Simulation summary

## CrN (chromium(III) nitride) (P-6m2, no. 187), (10-10) surface, top layer N, then Cr and, on the other side, top layer Cr, then N
DFT-r2SCAN results
averaged surface energy E_surf: 1.94 J/m2
mean tensile surface stress averaged over in-plane directions: -0.7 N/m

## AuTe2F(001) surface (Cm, no. 8), top layer Te, then F and, on the other side, top layer Te, then Au
r²SCAN+rVV10 results
averaged surface energy E_surf: 0.72 J/m2
mean tensile surface stress averaged over in-plane directions: 0.1 N/m

## Ge5Si11(001) surface (P1, no. 1), top layer half a layer of Ge, then Si, Ge and Ge and, on the other side, top layer half a layer of Ge, then Si, Ge and Si
DFT-r2SCAN results
averaged surface energy E_surf: 1.43 J/m2
unoccupied surface-state position below the conduction band edge: 0.54 eV
mean tensile surface stress averaged over in-plane directions: 1.9 N/m

## HoCu4In(111) surface (F-43m, no. 216), top layer 3 Cu, then In and, on the other side, top layer Ho, then Cu
DFT-r2SCAN results
averaged surface energy E_surf: 1.66 J/m2
mean tensile surface stress averaged over in-plane directions: 1.0 N/m

## Ni2FeSe4(001) surface (C2/m, no. 12), top layer half a layer of Ni, then Se
DFT-r2SCAN results
averaged surface energy E_surf: 0.54 J/m2
mean tensile surface stress averaged over in-plane directions: 1.1 N/m

## Tb4Bi3(211) surface (I-43d, no. 220), top layer Tb, then Tb and Bi and, on the other side, top layer Tb, then Bi
r²SCAN+rVV10 results
averaged surface energy E_surf: 1.11 J/m2
mean tensile surface stress averaged over in-plane directions: 0.4 N/m

## Fe2P-type dimanganese phosphide(10-10) surface, top layer Mn, then P, Mn and Mn and, on the other side, top layer Mn, then P, Mn and MnP
DFT-r2SCAN results
averaged surface energy E_surf: 1.66 J/m2
mean tensile surface stress averaged over in-plane directions: -0.4 N/m

## Fe5Ga(110) surface (Cmmm, no. 65), top layer Fe, then Fe, Fe, Fe and Fe and, on the other side, top layer Ga, then Fe
DFT-r2SCAN results
averaged surface energy E_surf: 2.33 J/m2
mean tensile surface stress averaged over in-plane directions: 2.1 N/m

## Ho2CuGe6 (Amm2), (100) surface, ending in Ho2Ge2 over CuGe4 and, on the other side, ending in CuGe4 over Ho2Ge2
DFT-r2SCAN results
averaged surface energy E_surf: 1.18 J/m2
mean tensile surface stress averaged over in-plane directions: 0.9 N/m

## Ba3CaSn2 (Ibam), (110) surface, ending in Sn over Ba
DFT-r2SCAN results
averaged surface energy E_surf: 0.54 J/m2
mean tensile surface stress averaged over in-plane directions: 0.1 N/m

## PrCu3Ru4O12 (Im-3), (100) surface, ending in PrCu3O4 over 2 O and, on the other side, ending in 2 O over 2 O and 4 Ru
DFT-r2SCAN results
averaged surface energy E_surf: 1.47 J/m2
mean tensile surface stress averaged over in-plane directions: 0.6 N/m

## Nb9Ni4Ge(100) surface (I4/mcm, no. 140), top layer half a layer of Ni, then Nb
DFT-r2SCAN results
averaged surface energy E_surf: 2.73 J/m2
mean tensile surface stress averaged over in-plane directions: 1.6 N/m

## SrLaZn10 (Pmmm), (010) surface, ending in SrZn3 over 2 Zn and, on the other side, ending in 2 Zn over LaZn3
DFT-r2SCAN results
averaged surface energy E_surf: 1.12 J/m2
mean tensile surface stress averaged over in-plane directions: 0.4 N/m

## Sc3C4(101) surface (P4/mnc, no. 128), top layer ScC, then C (out of ScC) and C and, on the other side, top layer Sc (out of ScC), then C
DFT-r2SCAN results
averaged surface energy E_surf: 1.67 J/m2
mean tensile surface stress averaged over in-plane directions: 0.4 N/m

## SrCu(OH)4·H2O(100) surface (P2/c, no. 13), top layer H, then O and H and, on the other side, top layer H, then H and O
DFT-r2SCAN results
averaged surface energy E_surf: 0.28 J/m2
position of filled surface states above the valence band edge: 0.13 eV
mean tensile surface stress averaged over in-plane directions: 0.2 N/m

## cubic Laves phase YCo2(100) surface, top layer 2 Co, then Y and, on the other side, top layer Y, then 2 Co
DFT-r2SCAN results
averaged surface energy E_surf: 1.67 J/m2
mean tensile surface stress averaged over in-plane directions: 2.9 N/m

## BaAg2SnSe2S2(22-1) surface (C2, no. 5), top layer half a layer of Ag, then Ba and, on the other side, top layer half a layer of Ag, then Se
r²SCAN+rVV10 results
averaged surface energy E_surf: 0.61 J/m2
mean tensile surface stress averaged over in-plane directions: 0.6 N/m

## SnGeO4(110) surface (Cmmm, no. 65), top layer O, then Ge and, on the other side, top layer O, then Sn
DFT-r2SCAN results
averaged surface energy E_surf: 1.28 J/m2
mean tensile surface stress averaged over in-plane directions: 0.2 N/m

## ZrFe4Si2 (Pnnm), (100) surface, ending in Zr over Fe and, on the other side, ending in Fe over Fe and Si
DFT-r2SCAN results
averaged surface energy E_surf: 2.31 J/m2
mean tensile surface stress averaged over in-plane directions: 1.4 N/m

## MgZn7O8 (P3m1), (21-30) surface, ending in half a plane of Zn2O2 over half a plane of Zn2O2, half a plane of Zn2O2, MgO (out of MgZnO2) and Zn2O2 and, on the other side, ending in ZnO (out of MgZnO2) over half a plane of Zn2O2, half a plane of Zn2O2, half a plane of Zn2O2 and MgZnO2
DFT-r2SCAN results
averaged surface energy E_surf: 1.23 J/m2
position of filled surface states above the valence band edge: 0.16 eV
mean tensile surface stress averaged over in-plane directions: -0.9 N/m

## Nd3ReO7(001) surface (Cmcm, no. 63), top layer Nd2O3, then 2 O and, on the other side, top layer 2 O, then NdRe
DFT-r2SCAN results
averaged surface energy E_surf: 1.31 J/m2
mean tensile surface stress averaged over in-plane directions: -0.8 N/m

## BaPd2P4(110) surface (I4/mmm, no. 139), top layer Ba, then 2 P and, on the other side, top layer 2 P, then 2 Pd
DFT-r2SCAN results
averaged surface energy E_surf: 0.72 J/m2
mean tensile surface stress averaged over in-plane directions: -0.5 N/m

## LaMg11Ag(001) surface (C2/m, no. 12), top layer 2 Mg, then 2 Mg and MgAg and, on the other side, top layer LaMg2, then 2 Mg
DFT-r2SCAN results
averaged surface energy E_surf: 0.95 J/m2
mean tensile surface stress averaged over in-plane directions: 0.6 N/m

## HoAgSn(10-12) surface (P63mc, no. 186), top layer Ag, then Sn and 2 Ho and, on the other side, top layer Sn, then Ag and 2 Ho
DFT-r2SCAN results
averaged surface energy E_surf: 1.16 J/m2
mean tensile surface stress averaged over in-plane directions: 1.0 N/m

## Zr2FePdBi2 (I-42d), (001) surface, ending in Fe (out of FePd) over Zr2Bi2 and, on the other side, ending in Pd (out of FePd) over Zr2Bi2
DFT-r2SCAN results
averaged surface energy E_surf: 1.47 J/m2
mean tensile surface stress averaged over in-plane directions: 0.8 N/m

## Hf3Pd4P3 (Pnma), (101) surface, ending in P over Pd and Hf and, on the other side, ending in P over Hf
DFT-r2SCAN results
averaged surface energy E_surf: 1.59 J/m2
mean tensile surface stress averaged over in-plane directions: 1.3 N/m

## HoZrSb(103) surface (I4/mmm, no. 139), top layer Zr, then Sb and, on the other side, top layer Sb, then Ho
r²SCAN+rVV10 results
averaged surface energy E_surf: 1.62 J/m2
mean tensile surface stress averaged over in-plane directions: 1.1 N/m

## monoclinic Mo9O26(100) surface (P2/c, no. 13), top layer MoO2, then O and, on the other side, top layer O, then Mo
DFT-r2SCAN results
averaged surface energy E_surf: 1.03 J/m2
mean tensile surface stress averaged over in-plane directions: -0.1 N/m

## Y3Mg3PdGa2(0001) surface (P-62m, no. 189), top layer Mg3Ga2, then Y3Pd and, on the other side, top layer Y3Pd, then Mg3Ga2
DFT-r2SCAN results
averaged surface energy E_surf: 1.32 J/m2
mean tensile surface stress averaged over in-plane directions: 0.0 N/m

## Tb2Cu2In (P4/mbm), (110) surface, ending in Tb over 2 In and, on the other side, ending in Cu over Tb2Cu2
DFT-r2SCAN results
averaged surface energy E_surf: 1.34 J/m2
mean tensile surface stress averaged over in-plane directions: 1.0 N/m

## YPd2GeSi(101) surface (I4mm, no. 107), top layer Pd, then Ge and, on the other side, top layer Y, then Pd
DFT-r2SCAN results
averaged surface energy E_surf: 1.52 J/m2
mean tensile surface stress averaged over in-plane directions: 1.0 N/m

## Rb7Au5O2(101) surface (Immm, no. 71), top layer Au, then 2 Rb
DFT-r2SCAN results
averaged surface energy E_surf: 0.24 J/m2
mean tensile surface stress averaged over in-plane directions: -0.1 N/m